Simulation summary

Ge2 K1 O6 Y1 [C2/c] | r²SCAN | valence-band separation Ev1 − Ev2: 0.00 eV